Calculated properties

Formula, Symmetry, Case, Functional, Remark, Result
"In-substituted 4H-SiC (P63mc, dopant concentration 3.8×10²⁰ cm⁻³, 0.781% of C positions)", -, "r2SCAN cell dimensions of the dopant-free crystal, periodic neutral dopants, h site 4-fold coordinated by Si, local point group 3m, spin-orbit effects excluded", DFT-r2SCAN, "not checked against measurements; another form is close in energy, and other methods may prefer it", In character of the CBM 2.1 %; CBM spin splitting (minority − majority) 0.007 eV
cobalt at the Σ3 (111)[1-10] symmetric tilt grain boundary in fcc iridium, -, one impurity atom per 0.77 nm², RPBE, the same calculation in r2SCAN missed its lab check, "impurity segregation energy from substitutional solution in bulk iridium, energetically most favourable site (negative if bound) -0.13 eV"
S vacancy near the interface of an amorphous SiO2 layer on a MoS2 monolayer, -, "1.5 Å into monolayer MoS2 from interface 1, site bonded to 3 Mo", TASK, one site in one model; a broken-symmetry spin state; the same calculation in HSE06 missed its lab check, "Fermi level at the 0/-1 charge-state crossover, relative to the monolayer MoS2 VBM 1.44 eV"
Sb at the coincidence interface of Mo(110) with TiN(001), -, "most stable site, one solute atom per 0.84 nm², matched at 12:10 surface cells, rotated by 26.2°, TiN strained by -1.9% and -4.1%", DFT-r2SCAN, "an idealized interface, with no sites tried inside the TiN", solute-to-nearest-Mo distance for the Sb solute 2.72 Å; QTAIM charge of the Sb solute -0.44 e; V_Voronoi of the Sb solute 18.0 Å3
bare m-ZrO2(-111) surface, -, "C atom (bonded to 2 H and 2 C) of intact adsorbed EtCOOH, surface coverage 0.75 nm⁻²", HSE06 ΔSCF on r2SCAN+rVV10 geometries, "not checked against measurements; at best metastable, as a reacted form is lower; a bond of the surface opens", core-level C 1s binding-energy shift (relative to C bonded to 2 H and 2 C in gaseous EtCOOH) -1.53 eV
Ni2Al3, P-3m1, He migration by the interstitial mechanism, RPBE on rescaled r2SCAN geometries, not checked against measurements, 3D migration energy barrier Em without zero-point correction 3.81 eV; 3D diffusion barrier with r2SCAN zero-point correction 3.78 eV
hexagonal La2O3, "P-3m1, #164", "Y(La)–O(i), charge +2, on the O site with 4 La at 2.37 to 2.45 Å, atom: O with 1 O at 1.47 Å, 1 Y at 2.33 Å and 3 La at 2.48 to 3.21 Å, part of the defect", DFT-r2SCAN, -, QTAIM atomic charge of O in the ground state -0.77 e
interstitial O near the interface of amorphous HfO2 on amorphous Al2O3, -, "5.1 Å into the amorphous Al2O3 from interface 2, bonded to 2 O at charge +2, bonded to 3 Al at charge -2", DFT-HSE06, one site in one model; a metastable level; its depth differs with its charge; this method missed its lab check; includes rebonding, ΔQ (+2/+1) 10.4 amu^½ Å
N_Si close to the SiO2–Si(001) interface, -, "2.9 Å deep on the Si side of interface 2, 4 Si bonds at the site", DFT-r2SCAN, one site in one model; the same calculation in HSE06 missed its lab check, 0/-1 trap level above the silicon valence band edge 0.66 eV
CoSi2, "Fm-3m, #225", "self-supporting film (orientation (110), thickness 1.13 nm), slab of 6 atomic layers, ordered Cl adlayer (5 atoms/nm²) on the top surface", PBEsol on rescaled r2SCAN geometries, not checked against measurements, "surface binding energy per adsorbed Cl atom with respect to ½ Cl2 (negative if favourable, not ZPE-corrected) -1.91 eV"
Si2H6 adsorbed on Si-terminated NiSi2(111) precovered with 15.6 Ni per nm², -, 1.15 nm² cell, rev-vdW-DF2, the surface itself rearranges; an adsorbate has partly split, "d(Si_ads–Ni_surf), shortest 2.24 Å; shortest bond between an Si atom of the adsorbate and an Si atom of the surface 2.73 Å; d(H_ads–Ni_surf), shortest 1.56 Å; longest Si-H bond length in the adsorbate 1.72 Å; d_Si–Si of the adsorbed species 2.85 Å"
zincblende InP, -, "Ga(P), charge 0, spin 1, about C3v symmetry, nucleus: P with 4 In at 2.56 to 2.57 Å, 4.18 Å from the atom with the most spin, mean of 6 alike", r2SCAN on HSE06 geometries, the ground state is unsure, ∫(ρ↑ − ρ↓) dV over the atom's Voronoi cell 0.074 electrons
Cl-terminated α-cristobalite SiO2(101) (4.9 Cl nm⁻²), -, "etch step (*O)3SiCl + H2O(g) → (*O)2SiCl(OH) + *OH (H2O breaking the Si-O back bond), cell area 1.63 nm²", HSE06-D3(BJ)//r2SCAN+rVV10 with a CCSD(T) cluster correction, r2SCAN+rVV10 missed its lab check on barriers, "activation energy Ea with respect to the adsorbed reactant state 1.53 eV; energy of the transition state with respect to the infinitely separated reactants 1.34 eV; reverse barrier 1.30 eV; overall reaction barrier, taken as the greatest climb from any state to one after it 1.53 eV"
splitting of the silicon model compound SiF3-SiH2OH at the Si-Si bond by the OH⁻ anion in water, -, "extra explicit waters: 3, etchant: 1 M, mechanism: associative", B3LYP-D4/C-PCM, this method missed its lab check, ΔG at 25 °C from the lower to the upper of the two points defining the ωB97M-V barrier 108.1 kJ mol⁻¹
Ru replacing Si at a (011) twin boundary in NiSi (MnP-type), -, with 1.51 solute atoms per square nanometre, RPBE, not checked against measurements, segregation energy from the same sort of site in bulk NiSi (negative if bound) at the most stable site -0.16 eV
O(2×1)/Mo(110) with threefold-hollow adsorption at θ_O = 0.5, -, "N atom (in C9H24N3Zr; bonded to 2 C and Zr, and to 2 Mo of the surface) of reacted Zr(NEtMe)4 (split into C9H24N3Zr (on Mo and O) and C3H8N (on Mo)), surface coverage 0.55 nm⁻²", r2SCAN+rVV10, other products may be lower, d(N–C) 1.48 Å; d(N–Zr) 2.38 Å; closest N–Mo contact distance to the surface 2.42 Å; d_max(N–Mo_surf) 2.47 Å; height h above the top non-H atom of the adsorbate-free slab 1.0 Å
non-crystalline In-Zn oxide of metal composition In:Zn = 1:2, -, "O atom (bonded to 4 Zn at 1.92 to 2.04 Å), defect-free, melt-quenched sample 7", r2SCAN with semicore states, such values missed their lab check; a learned potential made the glass, ¹⁷O C_Q -1.14 MHz
non-crystalline Ga-Zn oxide of metal composition Ga:Zn = 5:1, -, "O atom (bonded to 3 Ga; 3.62 Å from the defect) at an O vacancy holding one H (charge +1; as H on metal; the missing O was bonded to 3 Ga; nearest metals Ga at 1.6 Å, Ga at 1.9 Å, Ga at 3.0 Å, Ga at 3.2 Å and Ga at 3.6 Å)", LAK on r2SCAN geometries, such values missed their lab check; a learned potential made the glass; includes a lasting rearrangement of the glass, ¹⁷O C_Q 4.79 MHz
tetragonal perovskite BaTiO3, -, Li(i), r2SCAN with HSE06 band edges, the perfect host is probably unstable at 0 K; a lower state may be missing, q_max (stable charge states) 1 e; lowest stable charge state 0.00 e
HfZrO4, "P-1, #2", "Cd(Hf), ordered alloy", DFT-HSE06, this charge state isn't settled, "closest cadmium–oxygen distance, charge state -2 2.17 Å; off-center displacement of Cd (charge state -2) 0.08 Å"
AlCpCl adsorbed on Al/Ru-terminated RuAl(110), -, -, rev-vdW-DF2, "an adsorbate's ring lies on the surface, and has nearly left its metal; some starts fell apart, so it may be short-lived", Al–Cl bond length in the adsorbate 2.14 Å
Pb2ZrTiO6, "R3m, #160", Mn(Ti), DFT-HSE06, this charge state isn't settled, "closest manganese–oxygen distance, charge state +3 1.86 Å; off-center displacement of Mn (charge state +3) 0.18 Å; closest manganese–oxygen distance, charge state 0 1.88 Å; off-center displacement of Mn (charge state 0) 0.11 Å; closest manganese–oxygen distance, charge state -1 1.92 Å; off-center displacement of Mn (charge state -1) 0.09 Å"
Al2Y, "Fd-3m, #227", O(i)–V(Al), LAK + defect scattering theory, not checked against measurements, dρ_0/dc (c → 0) 47.2 μΩ cm per at.%
extra Au atom in FSG dielectric (SiOF) (7% F), -, average of the lowest-energy sites of the cells, HSE06 on r2SCAN geometries, not checked against measurements; the glass is a bond-switching model; inside a band, ε(2+/+) − Ev -0.20 eV
"Ge(110), with one H on each top Ge atom, after replacing 4.4 H per nm² by Cl", -, 1.36 nm² cell, r2SCAN+rVV10, -, "mean Bader charge per added chlorine atom bonded to 1 Ge -0.56 e; d(Cl-Ge), mean for added Cl bonded to 1 Ge 2.187 Å"
melt-quenched amorphous InGaZnO4 (quench rate 270 K/ps), -, "O atom (bonded to 1 Ga and 3 Zn; 2.98 Å from the defect) at interstitial H (charge -1; as a hydroxyl; nearest metals Zn at 2.3 Å, Zn at 2.4 Å, In at 3.0 Å, Ga at 3.0 Å and In at 3.0 Å)", DFT-r2SCAN, "such values missed their lab check; a learned potential made the glass; metals trap two of the electrons, and in HSE06 such forms are almost never as stable as charge +1", ¹⁷O C_Q 2.01 MHz; electric-field-gradient (EFG) asymmetry η 0.73
adsorbed TaCl5 on an unsupported WSe2 monolayer, -, molecularly adsorbed at 0.66 per nm², r2SCAN+rVV10, -, "total Bader charge summed over the adsorbate atoms, net of nuclear charge -0.05 e; adsorption-induced change in vacuum level, ΔE_vac -0.11 eV"
amorphous In-Ga-Zn oxide (In:Ga:Zn = 1:3:6), -, "Ga atom (bonded to 4 O; 3.72 Å from the defect) at an O vacancy holding one H (charge -1; as H on metal; the missing O was bonded to 1 Ga and 3 Zn; nearest metals Zn at 1.5 Å, Ga at 1.7 Å, Zn at 2.0 Å, Zn at 2.3 Å and Ga at 3.4 Å)", DFT-r2SCAN, "not checked against measurements; a learned potential made the glass; metals trap two of the electrons, and in HSE06 such forms are almost never as stable as charge +1; without the cell's charged background, about 0.2 eV higher per unit of positive charge; with the core hole its sign may differ", "Ga 1s binding energy shift without final-state effects, relative to the Ga average in the defect-free film 0.04 eV; initial-state chemical shift of the Ga 1s XPS binding energy from the same atom's defect-free value -0.23 eV"
glassy As2Se3, -, "reaction As-Se + HCl → As-Cl + H-Se of one molecule with one As-Se bond, at the saddle point for breaking one 2.42 Å bond between the attacked As (bonded to 3 Se) and the leaving Se (bonded to 2 As, bond angle 105°), selected for its low transition state", r2SCAN+rVV10, a learned potential made the glass; the attacked bond doesn't fully break, Bader charge on the attacked As atom 0.61 e; Bader charge on the leaving Se atom -0.09 e; atoms-in-molecules (AIM) net charge of the molecule's chlorine -0.62 e; transferred-H Bader charge 0.10 e
wurtzite ZnO, P63mc, "S on O's site next to a vacancy of Zn, charge -1, spin 1/2, about Cs symmetry, nucleus: O with 3 Zn at 1.89 to 1.90 Å, 3.01 Å from the atom with the most spin, mean of 2 alike", DFT-HSE06, this charge is never the stable one, principal component of A(¹⁷O) with the smallest absolute value -5.31 MHz; principal component of A(¹⁷O) with the second-largest magnitude -5.43 MHz; largest-magnitude principal value of the ¹⁷O hyperfine tensor -48.4 MHz; core spin-polarisation contribution to A_iso(¹⁷O) 12.4 MHz
bare MgO(100), -, "F atom (in C5HF6O2; bonded to C; one of 6 alike) of reacted hexafluoroacetylacetone (enol) (split into C5HF6O2 (on Mg) and H (on O)), coverage 0.71 per nm²", r2SCAN ΔSCF on r2SCAN+rVV10 geometries, "its lab check passed, but had no case like this; other products may be lower", "F 1s binding energy (referenced to the vacuum level of the adsorbate-free surface, calibrated to one measured line) 693.02 eV"
clean (1-102) facet of α-phase Al2O3, -, "ordered monolayer of the alcohol C18H38O (R-OH → RO* + H*, R = octadecyl, H* on a surface anion), surface density 4.11 molecules per nm², 1 in each cell", optB88-vdW on rev-vdW-DF2 geometries, not checked against measurements, energy change per molecule on reaction of the gas with the uncoated surface (negative if energy is released) -4.00 eV